First-principles data

At the DFT (r2SCAN) level, orthorhombic BrClFe in P222$_{1}$, #17 shows a volume of 28.4 Å³ per atom.
According to DFT (r2SCAN), hexagonal TmCuPb intermetallic in P6$_{3}$mc, #186 (remark: 4f moments left out) has a net moment of 0.00 μB per atom.
According to r2SCAN+rVV10, orthorhombic potassium copper oxide KCuO$_{2}$ in Cmcm, #63 has a density of 3.34 g/cm³, an energy above competing phases of -66 meV/atom and a cohesive energy of 3.87 eV/atom.
According to DFT (r2SCAN), the (10-10) surface of HfPt3 in P63/mmc has a surface energy of 1.99 J/m².
As measured, CdO (Fm-3m) has an optical gap of 2.29 eV (polycrystal, direct, Burstein-shifted, electron concentration 0.9 to 1.6e20 cm-3, photocurrent quantum yield spectra). According to hybrid DFT (HSE06), CdO in Fm-3m has a calculated band gap of 0.93 eV.
Experiment gives BP (phase not stated) a formation enthalpy of -27.6 kcal/mol, or -0.598 eV/atom (298 K, crystalline, fluorine bomb calorimetry). At the DFT (r2SCAN) level, BP in P3m1 shows an energy of formation of -0.48 eV per atom.
At the DFT (PBE) level, rhombohedral LaYNi$_{3}$ intermetallic in R$\bar{3}$m, #166 shows a net moment of 0.00 μB per atom.
According to r2SCAN+rVV10, orthorhombic potassium tin chloride KSnCl$_{3}$ in P2$_{1}$2$_{1}$2$_{1}$, #19 has a density of 3.09 g/cm³, an energy above competing phases of -3 meV/atom and a cohesive energy of 3.34 eV/atom.